vdW-DF2 gives S5TeVW2 (P3m1, trigonal) a magnetic moment of 0.09 μB per atom.
GGA-PBEsol gives Mn4Mo5Ta (P4/mmm, tetragonal) a magnetic moment of 0.39 μB per atom.
r²SCAN predicts that Co6Si5Ti (Cmmm, orthorhombic) (at 3 GPa) has a magnetic moment of 0.50 μB per atom.
rev-vdW-DF2 gives MnPtSSe3 (Pm, monoclinic) (spins up-up-down) a magnetic moment of 0.15 μB per atom.
LDA (VWN) predicts that Fe3IrN (Pm-3m, cubic) has a magnetic moment of 1.32 μB per atom.
HSE gives HoNiBi (F-43m) a magnetic moment of 1.25 μB per atom.
r²SCAN gives CuFePb (P4/nmm, tetragonal) (on the lattice of CuFeSb) a magnetic moment of 0.89 μB per atom.
optB88-vdW gives FeGaHfPd (F-43m, cubic) (remark: not the ground state) a magnetic moment of 0.24 μB per atom.
GGA-PBEsol predicts that AlMn5Pt6 (C2/m, monoclinic) (remark: not the ground state) has a magnetic moment of 1.62 μB per atom.
TASK predicts that CoNi5Pt6 (Cmmm, orthorhombic) has a magnetic moment of 0.77 μB per atom.
DFT-LDA gives MnPt4Li3 (Pmmm) a magnetic moment of 0.51 μB per atom.
OFR2 predicts that BiCu3O4 (I-42m, tetragonal) has a magnetic moment of 0.07 μB per atom.
MS1 gives CrF6Ge2 (P-1, triclinic) a magnetic moment of 0.44 μB per atom.
SOGGA predicts that Fe7N2Tl (P4/mmm, tetragonal) has a magnetic moment of 1.24 μB per atom.
optPBE-vdW predicts that CrPtNi6 (P4/mmm) has a magnetic moment of 0.00 μB per atom.
DFT-LDA predicts that Ag3CuRu2 (Amm2, orthorhombic) (+1.5% biaxial strain in the (001) plane) has a magnetic moment of 0.11 μB per atom.
GGA-PBEsol gives Tl2LiTiCl6 (P-3m1) (on the lattice of K2LiTiCl6) a magnetic moment of 0.10 μB per atom.
r²SCAN gives Ge3NiS4 (Pmmm, orthorhombic) (on the lattice of SnGe3S4) a magnetic moment of 0.24 μB per atom.
PBEsol+SOC predicts that Mn2Ga3 (P-3m1) has a magnetic moment of 0.65 μB per atom.
PBEsol+SOC gives AlCoMoRu (Pmmm, orthorhombic) (on the lattice of TaRuCoAl) a magnetic moment of 0.41 μB per atom.
r²SCAN+rVV10 predicts that a 2D slab of Cl3Ti has a magnetic moment of 0.25 μB per atom.
WC gives MnPt7 (Cmmm) a magnetic moment of 0.52 μB per atom.
GGA-PBEsol gives N2SeU2 (P-3m1, trigonal) (remark: doubtful) a magnetic moment of 0.67 μB per atom.
HSE gives Fe6Mg2Pb3Sn (Imm2, orthorhombic) (at 9 GPa) a magnetic moment of 1.30 μB per atom.
r²SCAN gives FeNi5V2 (Cmmm, orthorhombic) (remark: doubtful) a magnetic moment of 0.23 μB per atom.
DFT-LDA predicts that Al4Fe3Mn2 (P-3m1, trigonal) (at 4 GPa) has a magnetic moment of 0.56 μB per atom.
HSE gives Au8Cu2Mn (C2/m, monoclinic) (+1.5% biaxial strain in the (100) plane) a magnetic moment of 0.40 μB per atom.
WC predicts that Fe2Pt7 (P-31m, trigonal) (+0.5% uniaxial strain along [0001]) has a magnetic moment of 0.94 μB per atom.
r²SCAN gives Mg2Mn3S2Te3 (R3m, rhombohedral) a magnetic moment of 1.50 μB per atom.
rMS-RPBEl predicts that Ni2Pd (P-3m1, trigonal) (+1.5% biaxial strain in the (0001) plane, other dimensions held) has a magnetic moment of 0.61 μB per atom.
r²SCAN gives AsGd3O7 (C2221, orthorhombic) (on the lattice of Gd3NbO7) a magnetic moment of 1.91 μB per atom.
rev-vdW-DF2 predicts that Co3In3Pd2 (P-62m, hexagonal) has a magnetic moment of 0.51 μB per atom.